With r²SCAN+rVV10, we obtain for the reaction 2 PC8H18O3* → PC8H18O2* + PC8H17O3* + HO* at a full inhibitor layer of octylphosphonic acid (bound by OctPO3H2 → PC8H18O3* + ½ H2; 5.4 per nm²) on Cu (111), bare (1.48 nm² cell) (remark: other bonds change too) a dTS(P–O) of the bond cleaved in the reaction of 2.15 Å, a lower bound for the imaginary normal-mode frequency of the first-order saddle point of 149 cm-1 and a zero-point correction to the energy barrier (ΔZPE‡) of -0.07 eV.